formula	symmetry	system	theory	remark	a_iso(¹⁷O) [MHz]	¹⁷O anisotropic HFCC A_aniso (A∥ = A_iso + 2A_aniso) [MHz]	¹⁷O nuclear quadrupole coupling e²Qq/h [MHz]	local spin population from Voronoi analysis [electrons]
monoclinic hafnia	P2₁/c	Hg-for-Hf substitution, charge -3, spin 1/2, about C1 symmetry, nucleus: O with 3 Hf at 2.07 to 2.16 Å, 2.64 Å from the atom with the most spin	PBEsol on HSE06 geometries	this charge is never the stable one	-39.2	-4.24	0.35	0.046
α-Al2O3	R-3c	Ag on Al's site, charge +1, spin 1/2, about C1 symmetry, nucleus: O with 3 Al at 1.87 to 1.99 Å and 1 Ag at 1.97 Å, 1.97 Å from the atom with the most spin, mean of 2 alike	PBEsol on HSE06 geometries	-	-14.0	-7.96	-6.39	0.044